Relaxed structures from a DFT study of one Re atom on free-standing monolayer 1T-TiS2 with two S vacancies, one in each face and as close as they can be

They can include metastable forms and reference structures, such as a clean host or a free molecule. Learned potentials proposed many of the starting structures, and made any amorphous part.

A slab (ReS30Ti16, net moment 3 μB), relaxed in r2SCAN+rVV10:
47
Lattice="13.645 0 0 -6.8225 11.8169 0 0 0 17" pbc="T T F"
S 10.766 2.753 6.612
S 4.003 8.212 6.729
S 5.876 5.279 6.8
S 7.563 2.468 6.9
S 2.597 11.292 6.882
S 4.288 2.276 7.044
S 2.448 5.23 6.998
S 0.8 8.391 6.969
S -0.762 5.4 7.063
S 9.334 5.663 7.058
S 6.395 9.86 7.068
S -0.933 11.227 7.205
S 0.8 1.723 7.317
S -2.524 8.424 7.271
S -4.59 10.986 7.85
Ti 12.345 2.102 8.03
Ti 5.574 7.15 8.05
Ti 9.286 1.506 8.2
Ti 4.36 10.245 8.164
Ti 7.619 4.372 8.274
Ti 10.997 4.577 8.344
Ti 4.194 4.321 8.378
Ti 2.471 7.407 8.354
Ti 0.956 10.337 8.405
Ti 6.103 1.394 8.543
Ti -0.67 7.371 8.518
Re 6.758 11.587 8.521
Ti 2.915 1.426 8.598
Ti 0.882 4.544 8.579
Ti -3.781 7.224 8.766
Ti -2.376 10.224 8.902
Ti 7.802 9.284 9.09
S 11.405 0.547 9.427
S 7.527 6.915 9.381
S 9.308 3.466 9.682
S 4.27 6.38 9.715
S 2.737 9.348 9.726
S 7.888 0.481 9.837
S -0.923 3.46 9.795
S 6.046 3.531 9.799
S 2.537 3.316 9.883
S 0.976 6.353 9.96
S -0.573 9.311 10.041
S 4.425 0.497 10.114
S -2.289 6.233 10.072
S 6.073 10.033 10.233
S -3.899 9.052 10.388

A slab (ReS30Ti16, net moment 1 μB), relaxed in r2SCAN+rVV10:
47
Lattice="13.645 0 0 -6.8225 11.8169 0 0 0 17" pbc="T T F"
S -4.133 11.275 6.452
S 0.776 2.642 6.806
S 4.43 2.583 6.872
S 7.653 2.53 7.117
S -2.633 8.321 7.103
S -0.714 11.32 7.117
S 9.287 5.431 7.212
S -1.007 5.459 7.178
S 2.497 5.452 7.15
S 5.966 5.507 7.17
S 7.481 8.294 7.225
S 0.875 8.408 7.268
S 11.185 2.364 7.508
S 4.256 8.37 7.465
S 2.878 11.328 7.683
Ti 2.575 1.39 7.816
Ti -5.666 10.467 7.93
Ti 4.345 4.509 8.339
Ti -2.403 10.303 8.351
Ti 5.817 1.554 8.488
Ti 0.721 4.589 8.493
Ti 9.288 7.328 8.52
Ti 9.129 1.669 8.556
Ti -0.98 7.472 8.607
Ti -0.329 1.998 8.725
Ti 11.079 4.411 8.685
Ti 7.631 4.491 8.679
Ti 2.381 7.243 8.719
Ti 0.915 10.376 8.689
Ti 5.895 7.297 8.92
Ti 4.232 9.893 9.109
S 6.144 11.567 9.053
Re 1.637 0.349 9.746
S 4.045 0.527 9.717
S 1.832 2.741 9.83
S -4.487 9.786 9.805
S 5.785 3.431 9.926
S 7.568 0.598 9.985
S -2.675 6.543 10.02
S -0.954 9.464 9.988
S 9.267 3.432 10.093
S 4.103 6.095 10.057
S 0.726 6.38 10.082
S 7.746 6.406 10.108
S -1.026 3.689 10.225
S 2.37 9.23 10.282
S 5.712 8.914 10.548

A slab (ReS30Ti16, net moment 1 μB), relaxed in r2SCAN+rVV10:
47
Lattice="13.645 0 0 -6.8225 11.8169 0 0 0 17" pbc="T T F"
S -3.812 11.344 6.511
S 0.816 1.903 6.651
S 10.844 2.575 6.845
S 4.293 2.522 6.932
S 7.487 2.596 6.957
S -0.9 5.453 7.05
S 2.451 5.427 7.077
S 9.186 5.589 7.105
S -2.698 8.343 7.105
S 0.802 8.406 7.114
S -0.835 11.338 7.068
S 5.836 5.542 7.167
S 4.227 8.35 7.296
S 2.748 11.325 7.421
Re -5.893 11.461 7.491
S 7.57 8.946 7.555
Ti -0.988 1.936 8.016
Ti 2.635 1.307 8.211
Ti 9.05 1.713 8.264
Ti 10.93 4.612 8.396
Ti -2.76 10.396 8.405
Ti 5.847 1.494 8.452
Ti 4.111 4.336 8.478
Ti 7.505 4.597 8.537
Ti 0.779 4.679 8.548
Ti -0.954 7.533 8.466
Ti 0.756 10.395 8.504
Ti 2.421 7.319 8.586
Ti 9.369 7.404 8.672
Ti 5.784 7.261 8.833
Ti 4.062 9.949 8.88
S 5.771 11.708 8.968
Ti 7.568 10.094 9.547
S 2.357 3.249 9.69
S -0.945 3.386 9.735
S 4.17 0.492 9.829
S 7.623 0.613 9.833
S 9.319 3.417 9.812
S 5.835 3.432 9.887
S -0.921 9.41 9.87
S 4.067 6.24 10.038
S -2.576 6.395 9.95
S 0.68 6.416 9.996
S 7.645 6.394 10.06
S 2.313 9.276 10.131
S -4.041 9.351 10.266
S 5.648 9.06 10.489

A slab (S30Ti16), relaxed in r2SCAN+rVV10:
46
Lattice="13.645 0 0 -6.8225 11.8169 0 0 0 17" pbc="T T F"
S 7.695 8.124 6.873
S -4.068 11.396 6.875
S 4.387 2.509 7.023
S 5.974 5.24 7.026
S 9.392 5.306 7.135
S -2.486 8.305 7.115
S -0.778 11.339 7.126
S 7.657 2.438 7.2
S 11 2.459 7.226
S -0.854 5.372 7.212
S 2.527 5.419 7.183
S 0.874 8.363 7.208
S 2.493 11.382 7.223
S 0.756 2.321 7.335
S 4.334 8.501 7.35
Ti -5.504 10.043 7.937
S 6.201 11.18 8.141
Ti 2.815 1.614 8.317
Ti 5.975 7.05 8.321
Ti 9.435 7.242 8.492
Ti -2.434 10.33 8.487
Ti 6.04 1.461 8.63
Ti 7.712 4.336 8.628
Ti 0.859 4.433 8.612
Ti 4.259 4.41 8.587
Ti -0.853 7.366 8.577
Ti 2.568 7.364 8.605
Ti 0.744 10.305 8.634
Ti 9.274 1.531 8.747
Ti 12.523 1.689 8.668
Ti -2.605 4.513 8.657
Ti 3.927 10.467 8.671
S -4.391 9.409 9.779
S 4.16 0.487 9.88
S 2.572 3.343 9.933
S 4.344 6.408 9.934
S 7.616 6.461 9.887
S 5.961 3.429 10.01
S 0.882 6.372 10.017
S -2.559 6.453 10.027
S -0.908 9.313 10.018
S 7.581 0.474 10.1
S 10.999 0.532 10.127
S -0.858 3.462 10.101
S 9.346 3.51 10.114
S 2.521 9.336 10.093
